Within GGA-PBE, Zn2SSe [R3m] is found to have a unit-cell parameter a of 3.952 Å, a lattice constant c of 19.38 Å, a ρ of 4.593 g/cc and a nearest-neighbor distance averaged over all atoms of 2.389 Å.

Within PET-OMAD-S (machine-learned potential), SiO2 [P6222] (+1% biaxial strain in the (0001) plane) is found to have an E(ε) − E(0) of 1.195 meV atom⁻¹ and an average of the two in-plane principal stresses (tension taken as positive) of 1.382 GPa.

Ge7Si3 [R3m] was studied in r²SCAN (remark: doubtful: it includes the strain energy of another functional's geometry), where its formation energy equals 0.01 eV per atom.

Within PBE0@PBE, WMoO6 [Pm] (-2.4% uniaxial strain along [010]) is found to have a computed bandgap of 3.97 eV.